Calculated properties

According to BEEF-vdW, AlInB4SbAs5 (Cm) (remark: doubtful: it includes the strain energy of another functional's geometry) has an energy of mixing from Al2B4SbAs5 and In2B4SbAs5 in the Cm structure of 45.13 meV/atom.